{"formula": "Au at the Σ5 (310)[001] symmetric tilt grain boundary in fcc Cu", "case": "one solute atom per 0.81 nm²", "xc": "GGA-PBEsol", "remark": "the same calculation in r2SCAN missed its lab check", "segregation energy at the most stable site, relative to a substitutional site in bulk Cu (negative = favorable segregation) [eV]": -0.68}
{"formula": "Zn at the Cu(111)/TiN(111) coincidence interface with N-terminated TiN", "case": "one solute atom per 0.66 nm², matched at 4:3 surface cells, rotated by 30°, TiN strained by -2.4% and -2.4%", "xc": "r²SCAN", "remark": "not checked against measurements; an idealized interface, with no sites tried inside the TiN", "segregation energy at the most stable site, relative to a substitutional site in bulk Cu (negative = favorable segregation) [eV]": 0.00}
{"formula": "P impurity at the coincidence-matched Cu(111)/Ta(110) (bcc) heterointerface", "case": "one solute atom per 0.78 nm², matched at 14:10 surface cells, rotated by 10.2°, Ta strained by 3.1% and -2.7%", "xc": "RPBE", "remark": "not checked against measurements; an idealized interface, with no sites tried inside the Ta", "segregation energy at the most stable site, relative to a substitutional site in bulk Cu (negative = favorable segregation) [eV]": -0.80}
{"formula": "Al at the coincidence boundary between Cu (111) and Ru (0001)", "case": "one solute atom per 0.72 nm², matched at 13:12 surface cells, rotated by 16.1°, Ru strained by -2.7% and -2.7%", "xc": "RPBE", "remark": "not checked against measurements; an idealized interface, with no sites tried inside the Ru", "segregation energy at the most stable site, relative to a substitutional site in bulk Cu (negative = favorable segregation) [eV]": -0.37}
{"formula": "Pd at the coincidence interface of Cu(111) with Si-terminated 3C-SiC(111)", "case": "one solute atom per 0.72 nm², matched at 13:9 surface cells, rotated by 13.9°, SiC strained by -1.4% and -1.4%", "xc": "RPBE", "remark": "not checked against measurements; an idealized interface, with no sites tried inside the SiC", "segregation energy at the most stable site, relative to a substitutional site in bulk Cu (negative = favorable segregation) [eV]": -0.26}
{"formula": "Co at the coincidence interface of Cu(111) with N-terminated WC-type TaN(0001)", "case": "one solute atom per 0.66 nm², matched at 4:3 surface cells, rotated by 30°, TaN strained by -0.6% and -0.6%", "xc": "RPBE", "remark": "not checked against measurements; an idealized interface, with no sites tried inside the TaN", "segregation energy at the most stable site, relative to a substitutional site in bulk Cu (negative = favorable segregation) [eV]": -0.41}